First-principles data

crystal; theory; valence offset (film less substrate) [eV]; conduction offset (film less substrate) [eV]
C2/m NiPS3(001) on P63/mmc MoSe2(0001); r2SCAN+rVV10 with HSE06 band edges; -1.48; 0.11
InSe (0001) (P6̄m2)/SiO₂ (001) (I4̄2d) junction; r2SCAN+rVV10 with HSE06 band edges; 3.50; -3.22